Ni4IrPdGe2 [P-4m2] by PBEsol → cell volume per atom 12.2 Å^3/atom